DFT results

r2SCAN gives a neutral S vacancy (site 8 of 8) in MgCd4Zn3S8 (Cm) (32-atom cell, from the pure elements) an E_f of 3.17 eV.
HSE06 gives a neutral Se vacancy in Pb6S3Se2Te (P-3m1) (36-atom cell, from the pure elements) an E_f of 2.33 eV.
AM05 gives a neutral native Hg interstitial (Hg_i) in ordered HgS0.5Se0.5 (I-42d, no. 122) (pure-element reservoirs, 32-atom supercell) (remark: doubtful: it includes the strain energy of another functional's geometry) an E_f of 2.38 eV.
r2SCAN gives a neutral vacant Co site (Va_Co) in škáchaite (C2CaCoO6) (pure-element reservoirs, 40-atom supercell) (remark: doubtful) an E_f of 3.77 eV.
PBEsol predicts that a neutral vacant Rh site (Va_Rh) in CdO6PtRh2 (Cmmm, no. 65) (pure-element reservoirs, 30-atom supercell) has an E_f of 4.16 eV.
optB88-vdW gives a neutral O interstitial (O_i) in Cu6ScSi2 (P4/mmm, no. 123) (pure-element reservoirs, 36-atom supercell) (remark: doubtful: it includes the strain energy of another functional's geometry) an E_f of -1.73 eV.
r2SCAN gives a neutral Nb-on-Ta antisite (Nb_Ta) (site 2 of 3) in Nb7Ta5 (Cmmm, no. 65) (supercell size: 24 atoms, chemical potential limit: Nb-rich) an E_f of 0.00 eV.
MACE-MPA-0 (machine-learned potential) gives a neutral native Pt interstitial (Pt_i) in Au13Pt2 (P-1, no. 2) (supercell size: 30 atoms, chemical potential limit: Pt-rich) an E_f of 3.43 eV.
PET-OMat-S (machine-learned potential) predicts that a neutral vacant Ag site (Va_Ag) in AgScSe2 (P-42_1m, no. 113) (pure-element reservoirs, 32-atom supercell) has an E_f of 0.12 eV.
PBEsol predicts that a neutral vacant Pd site (Va_Pd) (site 2 of 5) in ordered Zr0.5Ti0.5Pd7 (P4/mmm, no. 123) (pure-element reservoirs, 32-atom supercell) has an E_f of 1.33 eV.
vdW-DF3-opt1 predicts that a neutral Ge vacancy (site 4 of 6) in Ge11Si (C2) (48-atom cell, Si-rich) (remark: doubtful: it includes the strain energy of another functional's geometry) has an E_f of 1.98 eV.
r2SCAN predicts that a neutral F interstitial (F_i) in ordered K0.4Li0.6Br (C2/m, no. 12) (pure-element reservoirs, 30-atom supercell) (remark: doubtful: it includes the strain energy of another functional's geometry) has an E_f of -1.44 eV.
PBEsol predicts that a neutral Pt vacancy in PtCu2Al (I-4m2) (32-atom cell, from the pure elements) has an E_f of 2.45 eV.
PBEsol gives a neutral Pd vacancy in Rb2PdSSe (Imm2) (35-atom cell, from the pure elements) (remark: doubtful) an E_f of 2.53 eV.
PBEsol predicts that a neutral O interstitial (O_i) in As4PSe3Y8 (R-3m, no. 166) (pure-element reservoirs, 32-atom supercell) has an E_f of -2.87 eV.
PET-OMAD-S (machine-learned potential) predicts that a neutral vacant As site (Va_As) (next to 2 As and 1 Pd) in As4Ca3Pd2 (C2/m, no. 12) (pure-element reservoirs, 36-atom supercell) has an E_f of 0.93 eV.
MS-B86bl predicts that a neutral vacant Re site (Va_Re) in double perovskite Ba2O6ReZn (pure-element reservoirs, 40-atom supercell) (remark: doubtful: it includes the strain energy of another functional's geometry) has an E_f of 7.35 eV.
PBEsol predicts that a neutral native Sr interstitial (Sr_i) in Ga5InSr5 (P-6m2, no. 187) (pure-element reservoirs, 33-atom supercell) has an E_f of 2.49 eV.
MACE-MPA-0+D3(BJ) (machine-learned potential) predicts that a neutral Li interstitial (Li_i) in AgS2 (P2/c, no. 13) (supercell size: 24 atoms, chemical potential limit: S-rich) has an E_f of -1.92 eV.
HSE06 gives a neutral Sc interstitial in Sc2Ga2GeO8 (C2/m) (26-atom cell, from the pure elements) (remark: doubtful: it includes the strain energy of another functional's geometry) an E_f of -0.97 eV.
PET-OMat-S (machine-learned potential) predicts that a neutral native Al interstitial (Al_i) in AlGa5InSb7 (Cm, no. 8) (pure-element reservoirs, 42-atom supercell) has an E_f of 1.10 eV.
HSE06 predicts that a neutral vacant Li site (Va_Li) (8-fold site) in Li9NS3 (Pm-3m, no. 221) (pure-element reservoirs, 52-atom supercell) (remark: doubtful: it includes the strain energy of another functional's geometry) has an E_f of 2.51 eV.
r2SCAN-L predicts that a neutral Hf interstitial in HfPtGa6 (R-3m) (32-atom cell, from the pure elements) (remark: doubtful: it includes the strain energy of another functional's geometry) has an E_f of -0.08 eV.
r2SCAN-L gives a neutral N interstitial in Ti2WGe2 (P4/mbm) (30-atom cell, from the pure elements) (remark: doubtful: it includes the strain energy of another functional's geometry) an E_f of -0.75 eV.
PBEsol gives a neutral F interstitial (F_i) in Al2As2In3N3 (Cm, no. 8) (pure-element reservoirs, 30-atom supercell) an E_f of -2.88 eV.
LDA gives a neutral S vacancy (next to 2 Cd and 2 Zn) in CdZn3STe3 (Pm) (32-atom cell, from the pure elements) (remark: doubtful: it includes the strain energy of another functional's geometry) an E_f of 3.62 eV.
r2SCAN gives a neutral Al vacancy (site 2 of 2) in InAl3N4 (Amm2) (32-atom cell, from the pure elements) an E_f of 8.79 eV.
PET-OMAD-S (machine-learned potential) gives a neutral N vacancy (site 3 of 3) in WMo5N3 (P3m1) (36-atom cell, from the pure elements) an E_f of 1.56 eV.
r2SCAN+D3(BJ)-ATM gives a neutral O interstitial in ScCu9Al2 (C2/m) (36-atom cell, from the pure elements) (remark: doubtful: it includes the strain energy of another functional's geometry) an E_f of -3.05 eV.
MACE-MPA-0 (machine-learned potential) gives a neutral Ru vacancy in MgVRuCo (F-43m) (32-atom cell, from the pure elements) an E_f of 1.31 eV.
r2SCAN+D3(BJ)+SOC predicts that a neutral Si vacancy (next to 6 Au and 3 Y) in YAuSi (P31m) (27-atom cell, from the pure elements) (remark: doubtful: it includes the strain energy of another functional's geometry) has an E_f of 0.90 eV.
r2SCAN predicts that a neutral vacant Si site (Va_Si) (next to 3 Hf and 6 Pd) in HfPdSi (P31m, no. 157) (pure-element reservoirs, 27-atom supercell) has an E_f of 1.58 eV.